Computed values

DFT-LDA run on ZrHf₂C₃ [Immm], (001) facet, 19.5 Å thick finished: surface energy γ = 4.10 J m-2